According to DFT-r2SCAN, SrCuC in P1 has a theoretical band gap of 0.00 eV.

At the DFT-HSE06 level, K<sub>2</sub>TaTcO<sub>5</sub>F in Cmmm shows a theoretical band gap of 2.25 eV.

According to r2SCAN+rVV10, LaBiSbO<sub>6</sub> in P-1 has a theoretical band gap of 1.73 eV.

According to DFT-r2SCAN, GdCu<sub>3</sub>O<sub>3</sub> in P222<sub>1</sub> has a theoretical band gap of 1.09 eV.

According to r2SCAN+U, CrV<sub>2</sub>O<sub>6</sub> in P4<sub>2</sub>/mnm has a theoretical band gap of 0.00 eV.

According to r2SCAN+rVV10, alpha-cupric pyrophosphate has a theoretical band gap of 1.54 eV.

According to r2SCAN+U, Be<sub>2</sub>V(PO<sub>4</sub>)<sub>2</sub> in P-3 has a theoretical band gap of 3.78 eV.

According to DFT-r2SCAN, BaPdAl<sub>2</sub>O<sub>5</sub> in P2<sub>1</sub>/c has a theoretical band gap of 2.05 eV.

At the DFT-r2SCAN level, BaMoSe<sub>4</sub> in P4/nbm shows a theoretical band gap of 0.44 eV.

At the DFT-r2SCAN level, SrBi<sub>2</sub>NiSe<sub>5</sub> in C2/m shows a theoretical band gap of 0.95 eV.

At the DFT-HSE06 level, NaCr<sub>3</sub>Se<sub>5</sub> in Cmcm shows a theoretical band gap of 0.00 eV.

At the DFT-HSE06 level, C5H4 in P1 shows a theoretical band gap of 0.99 eV.

At the DFT-HSE06 level, Cs<sub>2</sub>V<sub>2</sub>Te<sub>2</sub>S in Cmmm shows a theoretical band gap of 1.85 eV.

According to DFT-HSE06, TeSeO<sub>6</sub> in R-3 has a theoretical band gap of 2.64 eV.

According to r2SCAN+rVV10, MgRu<sub>3</sub>Sb<sub>3</sub> in Ia-3d has a theoretical band gap of 0.00 eV.

According to r2SCAN+rVV10, LiCdBi in Pnma has a theoretical band gap of 0.00 eV.